## cubic Y2O3 [Ia-3], Ca on Y's site next to Si on Y's site, in its lowest form at each charge
hybrid DFT (HSE06) results
remark: the pair may not be bound; not checked against measurements
charge-state -2 relaxation volume, Fermi level pinned to the valence band edge: 4.3 Å3
charge-state -2 relaxation volume, Fermi level pinned to the conduction band edge: -5.0 Å3
lowest (most negative or least positive) strain derivative of the formation energy among defect orientations, (001) biaxial tension, charge state -2, Fermi level at the valence band maximum: -64 meV/%
maximum dE_f/dε over defect orientations for biaxial tensile strain in the (001) plane, q = -2, E_F at the VBM: -26 meV/%
strain sensitivity of the defect formation energy under [110] uniaxial tensile stress, signed minimum over orientations (q = -2, Fermi level at VBM): -88 meV/%
maximum strain derivative of the defect formation energy over orientations, uniaxial tension along [110], charge state -2, Fermi level at the VBM: 62 meV/%

## monoclinic (P21/c) ZrO2 with uncompensated vacancies on 3.12% of the O sites, clamped to the polar phase's (001) plane at 0% biaxial strain, in its own lowest orientation, Zr32O62 cell
DFT (r2SCAN) results
remark: not checked against measurements
energy difference from the polar Pca2_1 film, E − E_film(Pca2_1): -37.0 meV per formula unit

## gaseous TaCl2Br3, name: tribromodichlorotantalum
binary-encounter-Bethe (BEB) theory on G0W0 levels//ωB97X-D3(BJ) results
remark: not checked against measurements
electron-impact total ionization cross section (TICS) at 100 eV: 22.4 Å²
electron-impact total ionization cross section (TICS) at 200 eV: 17.0 Å²
electron-impact total ionization cross section (TICS) at 500 eV: 9.60 Å²
electron-impact total ionization cross section (TICS) at 1000 eV: 5.73 Å²

## Al3GaP4 [#215], carbon on the phosphorus site (CP), an ordered alloy, in the growth that favours it most, with chemical potentials relative to the elements of 0 eV for C and -1.05 eV for P
r2SCAN with HSE06 band edges + a hydrogenic model with r2SCAN's band mass results
remark: not checked against measurements
ΔE_f(q = 0) with the Fermi energy at the VBM: 2.24 eV

## Ni at the CSL interface of Mo(110) with two graphene layers, one solute atom per 1.12 nm², matched at 16:22 surface cells, rotated by 6.2°, graphene strained by -0.1% and -2.6%
RPBE+D4 results
remark: the same calculation in r2SCAN missed its lab check; an idealized interface, with no sites tried inside the graphene; its dispersion energy is unsure; its electronic state is unsure
W_sep(with solute) − W_sep(clean) per solute atom (Rice-Wang, solute on the graphene fracture surface): 4.11 eV

## cobalt aluminide (CoAl) [#221], in biaxial tension in (111), equal strains in the plane, free along its normal
DFT (r2SCAN) results
small-strain biaxial modulus: 471 GPa

## nitrogen on the oxygen site near the interface of a-Al2O3 on a-InGa3Zn2O8, 6.3 Å into the amorphous InGa3Zn2O8 from interface 1, at a site bonded to 1 Ga + 2 In + 1 Zn
TASK results
remark: one site in one model; a metastable level in HSE06; includes a wider rearrangement of the stack; not converged with the cell's size; its depth differs with its charge; the same calculation in HSE06 missed its lab check
E(+2/+1) − E_V, with E_V of amorphous InGa3Zn2O8: 1.44 eV

## Ge(100)(2×1) with 0.5 ML OH and 0.5 ML H paired on each dimer, with OH confined to one side of the row, surface Ge atom (bonded to O and 2 Ge, and to F of the adsorbate; 1.7 Å below the adsorbate-free surface's top heavy atom) beside reacted ClF3 (split into ClF (with no bond to the surface) and 2 × F (on Ge)), coverage 0.78 per nm²
r2SCAN ΔSCF on r2SCAN+rVV10 geometries results
remark: a 3p hole stands in for the 3d one; other products may be lower
BE(Ge 3d5/2) relative to E_vac of the surface prior to adsorption (single-line experimental calibration): 35.10 eV
Ge 3d5/2 chemical shift referenced to the substrate's own Ge 3d5/2 line: 1.26 eV
Ge 3d5/2 initial-state shift vs. the substrate line: 0.68 eV
screening component of the substrate-referenced germanium 3d5/2 binding-energy shift: 0.58 eV

## single Cr adatom on a freestanding 1T-SnS2 monolayer
r2SCAN+rVV10 results
remark: at one charge the adatom has sunk in, nearly as a split interstitial; such values missed their lab check
(+/2+) double donor level above the valence band: -0.06 eV
(+/2+) double donor level below the conduction band: 2.02 eV
charge-state transition energy E(+2/+1) on the absolute vacuum scale: -7.18 eV

## monoclinic gallium(III) oxide, lithium on the gallium site paired with lithium on the gallium site (LiGa–LiGa), charge -1, spin 1/2, on the Ga site with 4 O at a mean 1.84 Å and the Ga site with 4 O at a mean 1.84 Å, about C2 symmetry, nucleus: Ga with 4 O at 1.83 to 1.86 Å, 1.84 Å from the atom with the most spin, mean of 2 alike
PBEsol on HSE06 geometries results
⁶⁹Ga nuclear quadrupole coupling eQV_zz/h: -14.0 MHz
Voronoi atomic spin population ρ: -0.001 electrons

## (2×1) dimer reconstruction of silicon (100) bearing one chemisorbed hydrogen atom on each dimer atom, reaction Si-H* + Y(MeCp)3 → Si-Y(MeCp)2* + MeCpH (ligand exchange on a hydrogen-ended surface), 1.18 nm² cell
transition-state theory on r2SCAN+rVV10 results
remark: not checked against measurements; the products lie above the transition state
decadic logarithm of the unimolecular rate constant (s⁻¹) for reaction of the adsorbed complex at 100 °C: -2.1
decadic logarithm of the unimolecular rate constant (s⁻¹) for reaction of the adsorbed complex at 200 °C: 0.8
decadic logarithm of the unimolecular rate constant (s⁻¹) for reaction of the adsorbed complex at 300 °C: 2.8
decadic logarithm of the unimolecular rate constant (s⁻¹) for reaction of the adsorbed complex at 400 °C: 4.1

## Ru_Si substitutional defect at the Σ5 (310)[001] symmetric tilt GB in NiSi2 (fluorite), substituting on the most open Si site, one solute atom per 0.92 nm²
DFT (r2SCAN) results
remark: not checked against measurements
ΔE_seg from a substitutional site in bulk NiSi2 (negative = attractive): -0.44 eV

## amorphous In-Zn oxide (In:Zn = 2:1), O atom (bonded to 3 In; to 4 In without the defect; 2.35 Å from the defect) at an O vacancy holding two H (charge 0; as two H on metals; the missing O was bonded to 4 In; nearest metals In at 2.1 Å, In at 2.3 Å, In at 2.4 Å, In at 2.8 Å and Zn at 3.7 Å)
DFT (r2SCAN) results
remark: not checked against measurements; a learned potential made the glass; with the core hole its sign may differ
O 1s XPS binding energy shift (initial-state approximation) referenced to the mean of all O sites in the defect-free film: -0.30 eV
initial-state ΔBE(O 1s) vs. the same atom without the defect: 0.18 eV

## CuAu-I ordered InGaAs2 [P-4m2], Si on Ga's site next to a vacancy of As, In and Ga in alternate (001) planes (the real alloy is mostly random), charge 0, atom: Si with 3 As at 2.44 to 2.47 Å, part of the defect
r2SCAN ΔSCF results
remark: such values missed their lab check; one k-point can split like atoms by about 0.3 eV; the frozen core may make Si's shifts 10 to 20% too large
Si 2p binding energy minus that of silicon substituting for gallium in charge state +1: -1.43 eV
initial-state Si 2p binding-energy shift with respect to the Si_Ga defect with charge +1: -1.45 eV
final-state contribution to the Si 2p core-level shift relative to Si on the Ga site in charge state +1: 0.02 eV

## Ir(CH2CHCH2)(CO)3 adsorbed on Ir(111) precovered with 3.1 CH2CHCH2 per nm², 1.61 nm² cell
optB88-vdW//rev-vdW-DF2 results
remark: the same calculation in rev-vdW-DF2 missed its lab check on clean surfaces; a bond is so stretched that an adsorbate may be little more than its pieces; a ligand is bound by another atom than usual
E_ad (negative = bound): -2.83 eV

## YAl3N4 [Cm], Re on Al's site, an ordered alloy, on the 2a site with 4 N neighbours at a mean 1.96 Å, with the pure elements as reservoirs
rev-vdW-DF2 with HSE06 band edges results
remark: not checked against measurements
formation energy ΔE_f with the Fermi level at the center of the bandgap: 4.78 eV
favored charge state for the Fermi level at the gap center: 2 e

## ZrO2(-111) (monoclinic), fluorinated, 18.0 F per nm², etch step *ZrF4 + *O + HF(g) + HF(g) → *ZrF4-F + *O-H + HF(g) (HF splitting its H-F bond over ZrF4 and O, with a second HF as the proton's relay), at a site with one Zr that starts bonded to O at 1.97, O at 1.99, O at 2.24, F at 2.02, F at 2.07, F at 2.16 and F at 2.36 Å, 1.33 nm² cell
rev-vdW-DF2//r2SCAN+rVV10 results
remark: not checked against measurements; a better way to the gas may need less; the surface is metastable, as it has a lower form
energy required to desorb the volatile reaction product: 0.46 eV

## amorphous GaZnO_x (Ga/Zn = 1/5), O atom (neighbours Zn at 1.87 Å (which has 4 O), Zn at 1.91 Å (4 O), Zn at 2.01 Å (4 O), Zn at 2.02 Å (4 O)), defect-free, quenched sample 6, 1 eV broadening, energy scale calibrated to ZnO's measured peak
r2SCAN with a full core hole results
remark: such values missed their lab check; a learned potential made the glass
photon energy at which the O K-edge absorption cross section first reaches 0.25 Mb: 532.18 eV
intensity-weighted mean energy of the O K-edge absorption (528–548 eV): 538.76 eV
E_peak (O K-edge XAS, peak 1 of 2): 536.9 eV
O K-edge absorption peak energy (2nd of 2 peaks): 541.2 eV

## hydroxylated hexagonal La2O3(0001) at a coverage of 10.0 OH per nm², reaction O-H* + O-Ta(NtBu)(NEt2)2* → (O)2Ta(NtBu)(NEt2)* + HNEt2 (later ligand exchange; following O-H* + Ta(NtBu)(NEt2)3 → O-Ta(NtBu)(NEt2)2* + HNEt2; the grafted Ta is bonded to one O and one OH of the surface), 1.20 nm² cell
r2SCAN+rVV10 results
remark: this method missed its lab check on barriers; may be largely strain; other bonds change too
forward activation energy: 0.39 eV
backward barrier from the adsorbed products: 0.26 eV

## α-quartz silicon dioxide [#154], phosphorus on the oxygen site (PO)
DFT (r2SCAN) results
remark: this charge state isn't settled
Q_Bader(P), q = +4: 1.57 e

## gas-phase reaction SnH3Ph → SnH2 + C6H6
transition-state theory on CCSD(T)//PBE0-D3(BJ) results
remark: not checked against measurements
base-10 logarithm of the high-pressure limiting rate constant (in s⁻¹) at 200 °C: -10.1
base-10 logarithm of the high-pressure limiting rate constant (in s⁻¹) at 300 °C: -6.0
base-10 logarithm of the high-pressure limiting rate constant (in s⁻¹) at 400 °C: -3.1

## rutile GeO2 (P42/mnm) containing 2.2×10²¹ cm⁻³ substitutional Nb on Ge sites (6.25% site fraction), periodic array of neutral dopants, at the undoped r2SCAN lattice, no spin-orbit coupling
HSE06 on r2SCAN geometries results
remark: not checked against measurements
calculated mean height above the valence band edge of the majority-spin impurity band in the forbidden gap: 2.59 eV
calculated E_min − E_VBM for the majority-spin impurity band in the gap: 2.47 eV
calculated height of the majority-spin in-gap dopant band top above the VB edge: 2.65 eV
occupancy of the majority-spin in-gap impurity band: 100 %
Nb character of the majority-spin in-gap impurity band: 80 %
percentage of the dopant-induced majority-spin band in the gap residing on the atoms next to niobium: 5 %

## polar orthorhombic (Pca21) Hf0.5Zr0.5O2 with N on 3.12% of the anion sites and compensating vacancies on 1.56% of the O sites, (111) film at -2% biaxial strain, one quasi-random Hf16Zr16O61N2 cell
DFT-PBEsol results
remark: not checked against measurements
cell length a: 5.199 Å
b lattice parameter: 5.003 Å
unit-cell edge c: 5.047 Å

## gaseous FeI(CO)4, name: tetracarbonyliodoiron
binary-encounter-Bethe (BEB) theory on G0W0 levels//ωB97X-D3(BJ) results
remark: not checked against measurements
electron-impact total ionization cross section (TICS) at 70 eV: 19.9 Å²
electron-impact total ionization cross section (TICS) at 100 eV: 20.1 Å²
electron-impact total ionization cross section (TICS) at 200 eV: 17.1 Å²
electron-impact total ionization cross section (TICS) at 500 eV: 10.7 Å²
electron-impact total ionization cross section (TICS) at 1000 eV: 6.68 Å²

## Si/Ru(10-10) (single adatom)
RPBE results
remark: the same calculation in r2SCAN+rVV10 missed its lab check on barriers; the program warned about an electronic state; the slab's magnetism may be an artefact
minimum activation energy for surface diffusion by hopping: 0.555 eV
hopping diffusion barrier along the second easiest direction: 1.142 eV

## C-doped BAs (F-43m, 6.25% of As sites substituted, 2.3×10²¹ cm⁻³), periodic array of neutral dopants, at the undoped r2SCAN lattice, no spin-orbit coupling
LAK on r2SCAN geometries results
remark: the same calculation in HSE06 missed its lab check
optical mass m_opt of the pristine host in the rigid-band approximation (RBA) at equivalent hole doping: 0.388 m0
unscreened plasma energy E_p for an equal density of holes in the frozen band structure of the undoped crystal: 2.85 eV

## amorphous InGaO_x (In/Ga = 1/1), Ga atom (bonded to 4 O and 1 H; to 4 O without the defect; 1.62 Å from the defect) at an O vacancy holding two H (charge 0; as two H on metals; the missing O was bonded to 3 Ga; nearest metals Ga at 1.6 Å, Ga at 2.1 Å, Ga at 2.4 Å, In at 3.3 Å and Ga at 3.4 Å)
DFT (r2SCAN) results
remark: such values missed their lab check; a learned potential made the glass; includes a lasting rearrangement of the glass
C_Q(⁷¹Ga): -19.1 MHz
asymmetry η_Q of the quadrupole coupling tensor: 0.26

## pristine (111) facet of Ag, ordered monolayer of the alkyne C8H6 (R-C≡CH → RCC* + ½ H2, R = phenyl), 4.63 molecules per nm², 2 per cell
optB88-vdW on rev-vdW-DF2 geometries results
remark: this kind of calculation missed its lab check; such changes were mostly too negative; noisy by about 0.05 eV
work function change upon coating: -1.47 eV

## gallium(III) nitride (GaN) [#186], Ga knock-on, wurtzite structure, bonded to 4 N, 192-atom cell at 0 K, kicked about 3° off [10-10], 59° from pointing at a bonded neighbour, on a line that passes 0.6 Å from the N atom 3.7 Å ahead, one trajectory after a recoil of 51.4 eV
r2SCAN molecular dynamics results
recoil atom kinetic energy after 5.66 fs: 48.63 eV
recoil atom kinetic energy after 7.57 fs: 47.14 eV
recoil atom kinetic energy after 11.47 fs: 43.67 eV
recoil atom kinetic energy after 17.59 fs: 34.21 eV
recoil atom kinetic energy after 25.78 fs: 15.62 eV
recoil atom kinetic energy after 38.61 fs: 10.19 eV

## molybdenum (Mo) [#229], Al_Mo–Ti_Mo defect pair, 108-site supercell, 4.47 Å apart, on lattice sites 4.46 Å apart, sharing 2 host neighbours
PBEsol on rescaled r2SCAN geometries results
remark: the same calculation in r2SCAN missed its lab check on indium's pairs in Cu and Ag
binding energy E_b (positive values indicate an attractive interaction): -0.049 eV

## Ge-doped InGaZnO4 (R3m, 4% of Zn sites, 4.9×10²⁰ cm⁻³), crystal with Ga and Zn in separate layers, periodic array of neutral dopants, at the undoped r2SCAN lattice, no spin-orbit coupling
TASK on r2SCAN geometries results
remark: the same calculation in HSE06 missed its lab check
Fermi level position with respect to the valence band edge (E_F − E_v): 3.645 eV
doping-induced increase in optical bandgap: 0.983 eV
electron optical effective mass: 0.397 m0
Drude plasma frequency: 1.85 eV

## (0001) LaF3, reaction La* + 3 F* + 3 CH3SH(g) → La vacancy + La(SCH3)3(g) + 3 HF(g) at a top La atom (originally bonded to 9 F), 1.33 nm² cell
ωB97M-V//r2SCAN+rVV10 results
remark: r2SCAN+rVV10 missed its lab check on which materials etch
overall reaction energy per atom removed: 9.30 eV